Simulation summary

compound	symmetry	system	method	remark	result
Ta3Mo2CrN6	P3m1, #156	-	GGA-PBE	-	density of states N(E) averaged over approximately EF ± 0.4 eV 0.439 states/eV per atom
Sc3Co2Ge3	Cmcm	+2% biaxial strain in the (001) plane, other dimensions held	LAK	-	density of states N(E) averaged over approximately EF ± 0.4 eV 0.596 states/eV per atom
NbSeTe	P-6m2, #187	P-6m2 order with 35% unlike pairs	PBE+D3(BJ)	doubtful	density of states N(E) averaged over approximately EF ± 0.4 eV 0.803 states/eV per atom
Ba2FeTeO6	P4/mmm, #123	P4/mmm order with 67% unlike pairs	BLYP+U	-	density of states N(E) averaged over approximately EF ± 0.4 eV 0.083 states/eV per atom; spin polarization near the Fermi level 6.71 %; largest on-site spin moment 4.101 μ_B
ordered PtS0.2Se1.2Te0.6	P3m1, #156	-0.5% biaxial strain in the (0001) plane	rev-vdW-DF2	-	density of states N(E) averaged over approximately EF ± 0.4 eV 0.366 states/eV per atom; strain energy Es 0.549 meV atom⁻¹; mean in-plane stress σ∥ (positive = tensile) -0.815 GPa
ordered Hf0.5Ti0.5NbO4	Cmm2, #35	+4.5% biaxial strain in the (010) plane, other dimensions held	LAK	doubtful: the average over energy may be far from the value at the Fermi level itself, and can even change the other way	density of states N(E) averaged over approximately EF ± 0.4 eV 0.374 states/eV per atom
Sn2Si6CGe7	P3m1	-	GFN1-xTB (tight binding)	-	density of states N(E) averaged over approximately EF ± 0.4 eV 0.152 states/eV per atom
Mo3ReS8	Imm2, #44	-1% biaxial strain in the (001) plane	GFN1-xTB (tight binding)	doubtful: it relaxed to a cell whose proportions differ from the given one's by over 8%	density of states N(E) averaged over approximately EF ± 0.4 eV 0.232 states/eV per atom; strain energy Es 1.144 meV atom⁻¹; mean in-plane stress σ∥ (positive = tensile) -1.042 GPa
pyrite-type CuS2	-	-3% uniaxial strain along [111]	r²SCAN	-	density of states N(E) averaged over approximately EF ± 0.4 eV 0.494 states/eV per atom; strain energy Es 6.059 meV atom⁻¹; uniaxial stress (+ tensile, − compressive) -3.874 GPa
SbP5As6	Cm	-	GGA-PBE	-	density of states N(E) averaged over approximately EF ± 0.4 eV 0.154 states/eV per atom
Ge3BiGaTe6	R3m	+2.4% biaxial strain in the (0001) plane	vdW-DF-cx	doubtful: the average over energy may be far from the value at the Fermi level itself, and can even change the other way	density of states N(E) averaged over approximately EF ± 0.4 eV 0.375 states/eV per atom
ordered Hf0.2Ti0.8Se2	P-3m1, #164	-1.5% uniaxial strain along [1-100]	PBE+D3(BJ)	-	density of states N(E) averaged over approximately EF ± 0.4 eV 0.300 states/eV per atom; strain energy Es 1.802 meV atom⁻¹; uniaxial stress (+ tensile, − compressive) -1.637 GPa
Sb	Im-3m, #229	-	PBE+D3(BJ)	doubtful	density of states N(E) averaged over approximately EF ± 0.4 eV 0.602 states/eV per atom
TaNbMo2S8	Imm2	-	r²SCAN	doubtful	density of states N(E) averaged over approximately EF ± 0.4 eV 0.331 states/eV per atom
Ta3MoO8	Immm, #71	at 20 GPa	r²SCAN	-	density of states N(E) averaged over approximately EF ± 0.4 eV 0.223 states/eV per atom; spin polarization near the Fermi level -7.10 %; largest on-site spin moment 1.533 μ_B
Ti3VSi8	C222	-1% biaxial strain in the (001) plane	GGA-PBEsol	-	density of states N(E) averaged over approximately EF ± 0.4 eV 0.300 states/eV per atom; strain energy Es 3.392 meV atom⁻¹; mean in-plane stress σ∥ (positive = tensile) -4.143 GPa